DFT results

| compound | space group | case | theory | remark | result |
|---|---|---|---|---|---|
| C3H5P3O8 | Cmc21 | - | G0W0+BSE | - | Eb^exc of the direct-exciton ground state 3.195 eV; optical gap (lowest bright exciton) 6.491 eV; 589 nm refractive index with excitonic contributions included 1.640 |
| In6N3P2As | Pmm2 | - | GGA-PBEsol | - | atomic volume 16.8 A^3/atom |
| MgLaPt2Al2 | P-3m1 | - | r2SCAN meta-GGA | - | heat of formation -1.04 eV per atom |
| Ni3Co4Ag | P3m1 | (0001) in-plane biaxial strain of -2.25%, no out-of-plane cell relaxation | optB88-vdW | - | net magnetic moment μ 0.98 μB per atom |
| RuMnBr6 | C2/m | - | vdW-DF2 | doubtful: it includes the strain energy of another functional's geometry | heat of formation -0.69 eV per atom |
| Ir4Co4W | Cm | - | HSE06 hybrid DFT | - | computed energy gap 0.00 eV |
| Nb2Co | P-3m1 | - | GGA-PBEsol | - | atomic volume 15.0 A^3/atom |
| Be3Cd5S7Te | Cm | uniaxial strain ∥ [010]: -2% | HSE06 hybrid DFT | - | unit cell dimension a 13.95 Å; lattice constant b 7.658 Å; lattice parameter c 6.431 Å; density 4.548 g/cm3; mean nearest-neighbour (NN) spacing 2.269 Å; minimum first-shell coordination distance d_min of Be 2.060 Å |
| NiPtIr2 | Pmm2 | - | PBEsol+DMFT | - | highest long-lived on-site d-electron moment in the paramagnetic (PM) phase 0.173 μ_B; maximum equal-time d-shell moment 1.051 μ_B; mass enhancement m*/m 1.223 |
| Cs3SbBr6 | Fm-3m | - | GGA-PBEsol | - | heat of formation -1.44 eV per atom |
| uzonite (tetraarsenic pentasulfide) | - | - | HSE12s | - | computed energy gap 2.75 eV |
| ZnHfO3 | Pnma | - | HSE06+BSE | - | power reflection coefficient at 589 nm 13.18 %; optical constant n at 589 nm 2.140 |
| In2Au4Mg | I4/mmm | - | GGA-PBEsol | - | atomic volume 19.7 A^3/atom |
| Mn3MoB4 | Pm | - | r2SCAN meta-GGA | - | net magnetic moment μ 0.93 μB per atom |
| W2Zr3 | I4/mmm | [001] axis strained by +1.6%, remaining dimensions unchanged | HSE06 hybrid DFT | - | computed energy gap 0.00 eV |
| half-Heusler PdErSb | - | - | r2SCAN meta-GGA | - | net magnetic moment μ 0.98 μB per atom |
| NiRh2Cs2S4 | Cmme | - | HSE06 hybrid DFT | - | computed Eg^dir 0.660 eV |
| GaNiV6 | Pm-3 | - | SevenNet-0 (machine-learned potential) | - | modulus of rigidity (Hill average) 44.45 GPa; E_VRH 122.3 GPa; c11 223.2 GPa; c12 134.9 GPa; c44 44.67 GPa; Voigt-Reuss-Hill Poisson ratio ν_VRH 0.376 |
| LiPdV2 | P4/mmm | - | HSE06 hybrid DFT | - | heat of formation 0.06 eV per atom |
| HfMo3N4 | C2/m | -3% uniaxial strain along [001], other dimensions held | r2SCAN meta-GGA | - | density of electronic states g(E) within roughly 0.2 eV on either side of the Fermi level 0.322 states/eV per atom; strain energy Es 16.36 meV per atom; axial stress under uniaxial loading (tensile positive) -16.92 GPa |
| Lu2SSe2 | C2 | - | PBEsol+D3(BJ) | - | effective mass of electrons 0.35 mₑ |
| AuTi4AsO2 | P-6m2 | - | vdW-DF-cx | - | density of electronic states g(E) within roughly 0.2 eV on either side of the Fermi level 0.469 states/eV per atom |
| VTi2SSe5 | P3m1 | with the lattice vectors of Hf2VSSe5 | r2SCAN+D3(BJ) | - | mean nearest-neighbour (NN) spacing 2.540 Å; average Ti-site bond length (6 nearest neighbors) 2.575 Å |
| Cu3Ti | Pm-3m | - | r2SCAN meta-GGA | - | modulus of rigidity (Hill average) 26.95 GPa; E_VRH 75.95 GPa; Voigt-Reuss-Hill Poisson ratio ν_VRH 0.409 |